Calculations on vanadium in an interstitial position in elemental silicon (charge 0, spin 5/2, about Td symmetry, nucleus: V with 10 Si at 2.49 to 2.73 Å, part of the defect and with the most spin) with DD-PBE0 on HSE06 geometries (remark: the ground state is unsure) yield a net spin on the atom (in its Voronoi cell) of 2.639 electrons.